Computed values

At the DFT (PBEsol) level, In2Cu9Ge (I4/mmm) (I4/mmm order with 67% unlike pairs) shows a V/N of 13.2 Å³/atom.
At the DFT (r2SCAN) level, Ge2Si5C (P3m1) (at 12 GPa) shows an a of 3.555 Å, a lattice parameter c of 11.99 Å, a density ρ of 3.766 g cm⁻³, an average nearest-neighbor distance of 2.135 Å, a minimum first-shell coordination distance d_min of C of 1.879 Å and a maximum first-shell bond length around carbon of 1.879 Å.
According to DFT-LDA, GaNiV4C2 (P-6m2) has a density of states within about 0.2 eV of the Fermi energy of 0.638 states/eV per atom.
At the WC level, YFe (P63/mmc) shows a V/N of 19.5 Å³/atom.
At the hybrid DFT (HSE06) level, Ta2SrO6 (C2/m) (+1% biaxial strain in the (100) plane) shows a maximum first-shell bond length around tantalum of 2.209 Å and a strain along the (100) plane normal of -0.659 %.
At the hybrid DFT (HSE06) level, HfGeO4 (Cmmm) shows a calculated smallest valence-to-conduction band gap at the same k-point of 3.422 eV and a median energy of optical transitions of 11.84 eV.
At the HSE06+D3 level, C4H9PO4Se (Pc) shows a calculated electronic band gap of 5.00 eV.
According to DFT (PBEsol), Pt3Fe2Ni2 (Imm2) (at 15 GPa) has a calculated electronic band gap of 0.00 eV.